Computed values

Formula; Symmetry; Case; Theory; Surface energy σ [J/m^2]
tetragonal Sr₈Sb₄OF₂(1 1 4); I4/mmm, #139; -; r2SCAN+rVV10; 0.7
chalcopyrite MgSnAs₂(1 0 0); -; -; DFT (r2SCAN); 0.7
orthorhombic Ni₃In₆Pb(0 0 1); Pmmn, #59; spin-unpolarized; DFT (r2SCAN); 0.6
LiAlSe2; Pna21; (110) surface; DFT (r2SCAN); 0.5